Q: What does r²SCAN give for an In atom (bonded to 5 O; 3.67 Å from the defect) at interstitial H (charge +1; as a hydroxyl; nearest metals Zn at 2.4 Å, Zn at 2.5 Å, In at 2.6 Å, In at 2.8 Å and Ga at 3.3 Å) in InGaZnO4 quenched into the amorphous state at 3 K ps⁻¹ (remark: not checked against measurements; a learned potential made the glass; without the cell's charged background, about 0.2 eV higher per unit of positive charge; with the core hole its sign may differ)?
A: The initial-state In 1s binding-energy shift (relative to its element's mean in the defect-free film) is 0.29 eV and the initial-state In 1s binding-energy shift (relative to the same atom without the defect) is 0.10 eV.